Simulation summary

At the r²SCAN+rVV10 level, the reaction OH* + NH3 → NH2* + H2O (surface group's replacement) on hydroxylated hexagonal La2O3(0001), with 10.0 OH per nm² (1.20 nm² cell) (remark: not checked against measurements; a higher saddle may lie on the way; a lower path may exist; the path ends above the lowest product, and the step's own rise may be far lower; the product isn't quite the equation's; the saddle covers only a later part of the step) shows an E$_{a}$,overall incl. desorption (largest energy increase from any state to a later one) of 2.29 eV.
At the HSE06 level, an N dangling bond (backed by two Si) with S in place of the N near the interface of Si3N4 on the polar faces of GaN (2.5 Å into the amorphous Si3N4 from interface 2, the N face, (000-1), of GaN against Si3N4) (remark: one site in one model) shows a net spin polarization N↑ − N↓ in charge state -1 of 1 μB, a shortest bond length of the S atom, to Si, charge state -1 of 2.142 Å, an intrinsic atomic orbital (IAO) partial charge of S in charge state -1 of -0.43 e and a Hirshfeld spin population of the most spin-polarized atom, Si, charge state -1 of 0.43 μB.
At the PBEsol on rescaled r²SCAN geometries level, a free-standing (111) nanofilm (thickness 0.62 nm) of Cu (Fm$\bar{3}$m) (3 atomic layers, with 9 O atoms/nm² adsorbed in an ordered layer on the top face, 300 K, current along [1-21]) (remark: not checked against measurements; functionals differ widely on its moments) shows a bulk-normalized conductivity (CRTA, same τ as bulk) of 0.371.
According to r2SCAN, Cl on O's site in amorphous In-Ga oxide (In:Ga = 1:5) (at an O site originally bonded to Ga at 1.85 Å, Ga at 1.90 Å, Ga at 1.91 Å, Fermi level at the conduction band minimum, against ½Cl2 and ½O2) (remark: a learned potential made the glass; not checked against measurements; one site in one model; includes a lasting rearrangement of the glass) has a defect formation energy E^f[X^q] for q = +1 of 3.25 eV and a defect formation energy E^f[X^q] for q = -1 of 4.52 eV.
At the r²SCAN + T-matrix and Boltzmann transport level, Co on Zn's site in wurtzite ZnO (P63mc) (charge +1, 4 unpaired electrons, no free-carrier scattering, averaged over directions) (remark: this method missed its lab check on dopants that give free carriers; the defect's scattering is probably a little low; leaves out scattering by the defect's spin or reorientation; the change in the bonds probably reaches beyond the atoms calculated) shows a lattice contribution to the thermal conductivity at 300 K with 1 × 10¹⁷ defects per cm³ of 48.1 W/m·K, a phononic thermal conductivity at 300 K with 1 × 10¹⁸ defects per cubic centimeter of 48.0 W/m·K, a phonon thermal conductivity at 300 K and a defect density of 1 × 10¹⁹ cm⁻³ of 47.6 W/m·K, a lattice thermal conductivity κ$_{L}$ (300 K, 1e20 defects/cm³) of 43.7 W/m·K and a k$_{L}$ (300 K, defect conc. 1e21 cm⁻³) of 28.2 W/m·K.
At the DD-PBE0 on HSE06 geometries level, the $\mathrm{Li_{Al}}$-$\mathrm{O_{N}}$ associate in AlN (charge 0, spin 1/2, about Cs symmetry, nucleus: Al with 4 N at 1.87 to 1.89 Å, 1.89 Å from the atom with the most spin) shows a ²⁷Al C$_{Q}$ of 3.77 MHz and a Voronoi atomic spin population ρ of 0.001 electrons.
At the B3LYP-D4/C-PCM with no outer waters level, [Ce(C$_{6}$H$_{4}$NO$_{2}$)(H$_{2}$O)$_{7}$]²⁺(aq) (capped square antiprismatic, doublet, ligand bound by 1 carboxyl O and 1 ring N; ligand, in any protonation state: picolinate) shows a largest harmonic wavenumber of 3846 cm⁻¹.
According to G0W0@ωB97X-D3(BJ)//ωB97X-D3(BJ), gaseous Fe(CO)3(N2) (name: tricarbonyl(dinitrogen)iron) (remark: not checked against measurements) has an IE of occupied level 7, numbered from the top with degenerate levels merged of 14.5 eV, an IE of occupied level 8, numbered from the top with degenerate levels merged of 14.6 eV, an IE of occupied level 9, numbered from the top with degenerate levels merged of 15.6 eV, an IE of occupied level 10, numbered from the top with degenerate levels merged of 15.9 eV, an IE of occupied level 11, numbered from the top with degenerate levels merged of 16.8 eV and an IE of occupied level 12, numbered from the top with degenerate levels merged of 17.4 eV.
At the PBEsol on r²SCAN geometries level, one Sn atom inserted into a silicon-rich a-SiN:H network containing 13% hydrogen (charge +2, Fermi level at mid-gap, mean over cells' lowest sites) (remark: not checked against measurements; the glass is a bond-switching model) shows a dissolution energy relative to bulk Sn of 2.74 eV and an incorporation energy relative to an isolated Sn atom of -0.82 eV.
At the HSE06 level, Sn on Si's site next to interstitial O in alpha-quartz SiO2 (P3221) (in its lowest form at each charge) (remark: the supercell may bias an open shell's anisotropy; not checked against measurements) shows a lowest eigenvalue of the elastic dipole tensor in charge state +1, with the Fermi level at the VBM (positive for lattice expansion) of -1.6 eV, a middle eigenvalue of the elastic dipole tensor, charge state +1, E$_{F}$ at the valence band maximum (positive for lattice expansion) of 3.2 eV and a largest principal elastic dipole component, q = +1, Fermi level referenced to and set at the VBM (positive sign for lattice dilation) of 12.0 eV.
At the r²SCAN+rVV10 level, the band of the wag of SiH2 bonded to two Ge (one mode per cell) at the reacting site after the step SiH2(g) → SiH2* (at neighbouring atoms of two dimers in one row (bare Ge and bare Ge)) on clean Si(001)-(2×1) surface (2.4 nm² cell) (remark: not checked against measurements; the product may have lower forms) shows an IR intensity per cell with the field normal to the surface of 0.1 km/mol.
At the B2GP-PLYP-D3(BJ)//ωB97X-D3(BJ) level, the gas-phase dissociative ionization e⁻ + CrCp(CO)2(NO) → Cr(CO)2(NO)⁺ + Cp + 2 e⁻ (remark: not checked against measurements; the double hybrid and the other functionals disagree; a ground state's spin is unsure) shows a 0 K thermochemical threshold energy of 13.38 eV.
According to optB88-vdW//rev-vdW-DF2, the reaction MoCp(CO)2(NO)* → Mo(CO)2(NO)* + (Cp)* on Mo(110) precovered with 6.8 O per nm² (1.75 nm² cell) (remark: the same calculation in rev-vdW-DF2 missed its lab check on clean surfaces' barriers; an adsorbed state may be short-lived; DFT didn't follow the whole path; the saddle is mainly another motion than the bond's breaking) has a forward barrier E$_{a}$,fwd, referenced to the adsorbed reactant of 3.47 eV.
According to r2SCAN, a free-standing 0.47 nm diameter [2-1-10] nanowire of Ti (P63/mmc) (3 atoms per repeat) (remark: magnetic here, unlike the bulk, perhaps spuriously) has an average bond length change upon relaxation from the ideal cut of -4.9 % and a maximum internuclear distance across the wire of 2.3 Å.
At the r²SCAN+rVV10 level, the band of the bend of CH bonded to two C and Ru (mixed with the C-C stretch of CH bonded to two C and Ru; the 4th highest in wavenumber of 6 such; 2 modes per cell) at the reacting site after the step RuCp2 → Ru(C5H5)* + C5H5* on pristine Ir(111) (1.0 nm² cell) (remark: such values missed their lab check in r2SCAN+rVV10; the product may have lower forms) shows a harmonic wave number of the lowest-energy mode in the band of 1013 cm⁻¹ and a highest harmonic normal-mode frequency within the band of 1024 cm⁻¹.
According to HSE06 ΔSCF, an N atom (bonded to 1 Si at 1.77 Å and 3 Ga at 1.93 to 2.00 Å; bonded to the added Si; 1.6 Å into the GaN from the interface at the Ga face (0001) of GaN) at a Ga dangling bond (backed by three N) with Si in place of the Ga (charge +1; spin moment 1 μB; 0.9 Å into the GaN from the interface at the Ga face (0001) of GaN) in a stack of SiO2 on the polar faces of GaN (remark: atoms' shifts narrowly missed their lab check; one small model of the interface; the mean of any spin-split line) has an E$_{B}$(N 1s, with defect) − E$_{B}$(N 1s, same atom without defect) of 1.16 eV.
According to LAK with a full core hole on r²SCAN geometries, an O atom (neighbours Zn at 1.90 Å (which has 4 O), Ga at 1.96 Å (6 O), In at 2.09 Å (6 O)) in low-density amorphous InGaZnO$_{4}$ (5.53 g/cm³) (defect-free, quenched sample 7, 1 eV broadening, energy scale calibrated to ZnO's measured peak) (remark: not checked against measurements; a learned potential made the glass) has a cross section at the 1st of 5 maxima in the O K-edge NEXAFS spectrum of 1.02 Mb, an absolute height of the 2nd of 5 peaks in the oxygen K-edge absorption spectrum of 0.59 Mb, an absolute height of the 3rd of 5 oxygen K-edge absorption peaks of 0.62 Mb, an O K-edge absorption cross section at the 4th of 5 peaks of 0.67 Mb and an O K-edge absorption cross section at the 5th of 5 peaks of 0.41 Mb.
According to optB88-vdW//rev-vdW-DF2, the reaction Rh(MeCp)(chd)* + O* → Rh(cyclo[CH2CHCHCHCHCH])(MeCp)* + OH* on Rh(111) precovered with 7.6 O per nm² (1.57 nm² cell, chd: 1,3-cyclohexadiene) (remark: the same calculation in rev-vdW-DF2 missed its lab check on clean surfaces' barriers; includes a transfer of charge that depends on the cell, and is probably overstated; the layer has a lower arrangement that the search missed; the layer rearranges into a higher form than its reference, and a lower one may exist; the search may have missed a lower arrangement of the layer) has a transition-state energy relative to the separately adsorbed reactants of 0.65 eV.
According to r²SCAN on r²SCAN+rVV10 geometries, a free-standing (011) film of 8 cation layers cut from polar orthorhombic (Pca21) Hf0.5Zr0.5O2 (polar axis c, Hf and Zr in alternate planes, 1×2 cell, with 1 × (OH⁻ added on the positive face and H⁺ added on the negative face) per 75 Å² cell) (remark: not checked against measurements; includes the effect of the field from its faces' net charge; the bare film is only metastable) has a formation energy per pair of surface charges from the clean film and H$_{2}$O (negative when energetically favoured) of -3.160 eV.
At the transition-state theory on PBEsol level, a Nb adatom on Al(100) (remark: the same calculation in r2SCAN+rVV10 missed its lab check on barriers; the adatom is metastable, as it's lower once it enters or rearranges the surface; functionals disagree on its spin; the prefactor is assumed, and may be tenfold off; only a scale, as the barrier is under 3 kT) shows a rate constant k$_{ex}$(400 °C) per path for exchange with a surface atom of 1.2e+12 s⁻¹.
According to DD-r²SCAN, the point defect $\mathrm{Pt_{In}}$ in InP (net spin 2 μB at charge +1 and 3 μB at charge 0) (remark: the spin is unsure; from an extrapolated curve; such barriers missed their lab check, and real ones can be far lower) has a classical hole-capture energy barrier from the crossing of the configuration-coordinate curves, initial charge 0 of 0.12 eV.
At the rev-vdW-DF2 level, an adlayer of PtCp on Pt(111) (1.69 nm² cell) (remark: not checked against measurements; lies above a mixture of thinner and denser layers in rev-vdW-DF2) shows an average formation energy per adsorbate at a coverage of 1.8 nm⁻², relative to bulk Pt and gas-phase CH$_{4}$ and H$_{2}$ of 5.20 eV and an average formation energy per adsorbate at a coverage of 3.0 nm⁻², relative to bulk Pt and gas-phase CH$_{4}$ and H$_{2}$ of 5.37 eV.
According to HSE06 band edges on the r²SCAN+rVV10 line-up, a tetragonal P42/nmc HfO$_{2}$ (100) film sandwiched between Ir(110) electrodes under short-circuit conditions (8 cation planes thick, clamped to the polar phase's lattice, pseudocubic indices, fourfold axis in the plane along the polar phase's long axis, fcc Ir strained to fit the film, abrupt single-domain model) (remark: this method missed its lab check) has an electron injection barrier (average of top and bottom contacts) of 2.58 eV and a mean VBO of the two electrode interfaces (E$_{F}$ − E$_{V}$) of 3.60 eV.
According to HSE06 (partly with r²SCAN force constants) + T-matrix and Boltzmann transport, the point defect $\mathrm{Zn_{i}}$ in 4H-SiC (4H polytype, neutral, 1e20 defects/cm³, averaged over directions) (remark: the same calculation in r2SCAN missed its lab check; from a small supercell, whose images affect the defect strongly) has a lattice thermal conductivity at 300 K with defect scattering from force-constant changes only (defect mass neglected) of 277 W/m·K.